Computed values

## anatase TiO2 supercell of 16 formula units with 1 Ti replaced by Pb and 1 O vacancy, stress-free, lowest-energy arrangement identified
DFT (PBEsol) results
remark: the same calculation in r2SCAN+rVV10 missed its lab check; the rutile cell is partly reconstructed; the rutile cell can't hold a distortion that may lower it; these methods wrongly put other TiO2 phases below rutile
total energy referenced to the rutile polymorph: -55.9 meV per formula unit

## α-PbO2-type TiO2 with 1 V for Ti and 1 N for O in 8 formula units, lowest arrangement found, stress-free
DFT-LDA results
remark: the same calculation in r2SCAN+rVV10 missed its lab check; these methods wrongly put other TiO2 phases below rutile; the α-PbO2-type cell's phonons weren't tested
total energy referenced to the rutile polymorph: -21.3 meV per formula unit

## anatase TiO2 with 1 Ca for Ti and 2 interstitial H in 8 formula units, lowest arrangement found, stress-free
DFT-LDA results
remark: the same calculation in r2SCAN+rVV10 missed its lab check; these methods wrongly put other TiO2 phases below rutile
total energy referenced to the rutile polymorph: -18.8 meV per formula unit

## TiO2 (brookite, 4 Ge in place of Ti per 8 f.u. cell), single SQS, relaxed to zero stress
r2SCAN+rVV10 results
remark: this method missed its lab check; these methods wrongly put other TiO2 phases below rutile; the brookite cell's phonons weren't tested
total energy referenced to the rutile polymorph: 62.6 meV per formula unit

## anatase TiO2 co-doped with 1 Nd and 1 Ta on Ti sites per 8 formula units, stress-free, lowest-energy arrangement identified
HSE06 on r2SCAN+rVV10 geometries results
remark: the same calculation in r2SCAN+rVV10 missed its lab check; functionals give different forms of the rutile cell; these methods wrongly put other TiO2 phases below rutile
total energy referenced to the rutile polymorph: -137.2 meV per formula unit

## α-PbO2-type (TiO2)_8 cell with 1 Ti → Ge, at equilibrium lattice parameters
HSE06 on r2SCAN+rVV10 geometries results
remark: the same calculation in r2SCAN+rVV10 missed its lab check; these methods wrongly put other TiO2 phases below rutile; the α-PbO2-type cell's phonons weren't tested
total energy referenced to the rutile polymorph: -5.0 meV per formula unit

## α-PbO2-type TiO2 with 1 Al for Ti and 1 Ta for Ti in 8 formula units, lowest arrangement found, stress-free
DFT (PBEsol) results
remark: the same calculation in r2SCAN+rVV10 missed its lab check; these methods wrongly put other TiO2 phases below rutile; the α-PbO2-type cell's phonons weren't tested
total energy referenced to the rutile polymorph: -23.5 meV per formula unit

## α-PbO2-type TiO2 co-doped with 1 Sr on Ti sites and 2 F on O sites in 8 formula units, stress-free, lowest-energy arrangement identified
HSE06 on r2SCAN+rVV10 geometries results
remark: the same calculation in r2SCAN+rVV10 missed its lab check; the α-PbO2-type cell is partly reconstructed; these methods wrongly put other TiO2 phases below rutile; the α-PbO2-type cell's phonons weren't tested
total energy referenced to the rutile polymorph: 14.7 meV per formula unit

## α-PbO2-type (TiO2)_8 cell with 3 Ti → Si, single SQS, relaxed to zero stress
r2SCAN+rVV10 results
remark: this method missed its lab check; these methods wrongly put other TiO2 phases below rutile; the α-PbO2-type cell's phonons weren't tested
total energy referenced to the rutile polymorph: 31.8 meV per formula unit

## TiO2 (anatase, 8 f.u. cell, 1 Si in place of Ti), at equilibrium lattice parameters
DFT (PBEsol) results
remark: the same calculation in r2SCAN+rVV10 missed its lab check; these methods wrongly put other TiO2 phases below rutile
total energy referenced to the rutile polymorph: -50.8 meV per formula unit

## anatase TiO2 co-doped with 2 Sc and 1 W on Ti sites per 8 formula units, stress-free, lowest-energy arrangement identified
HSE06 on r2SCAN+rVV10 geometries results
remark: the same calculation in r2SCAN+rVV10 missed its lab check; these methods wrongly put other TiO2 phases below rutile
total energy referenced to the rutile polymorph: -78.2 meV per formula unit

## anatase TiO2 co-doped with 1 Ga and 1 Ta on Ti sites per 16 formula units, stress-free, lowest-energy arrangement identified
DFT (PBEsol) results
remark: the same calculation in r2SCAN+rVV10 missed its lab check; these methods wrongly put other TiO2 phases below rutile
total energy referenced to the rutile polymorph: -45.6 meV per formula unit

## α-PbO2-type TiO2 with 2 Sn for Ti in 8 formula units, one quasi-random cell, stress-free
DFT-LDA results
remark: the same calculation in r2SCAN+rVV10 missed its lab check; these methods wrongly put other TiO2 phases below rutile; the α-PbO2-type cell's phonons weren't tested
total energy referenced to the rutile polymorph: -42.0 meV per formula unit

## brookite TiO2, at equilibrium lattice parameters
r2SCAN+rVV10 results
remark: this method missed its lab check; these methods wrongly put other TiO2 phases below rutile; the brookite cell's phonons weren't tested
total energy referenced to the rutile polymorph: -15.7 meV per formula unit

## anatase TiO2 with 1 Be for Ti and 2 Ta for Ti in 16 formula units, lowest arrangement found, stress-free
DFT-LDA results
remark: the same calculation in r2SCAN+rVV10 missed its lab check; the rutile cell is partly reconstructed; the rutile cell can't hold a distortion that may lower it; these methods wrongly put other TiO2 phases below rutile
total energy referenced to the rutile polymorph: 11.7 meV per formula unit

## anatase TiO2 supercell of 16 formula units with 1 Ti replaced by Sr and 1 O vacancy, stress-free, lowest-energy arrangement identified
DFT-LDA results
remark: the same calculation in r2SCAN+rVV10 missed its lab check; the rutile cell is partly reconstructed; the rutile cell can't hold a distortion that may lower it; these methods wrongly put other TiO2 phases below rutile
total energy referenced to the rutile polymorph: -41.7 meV per formula unit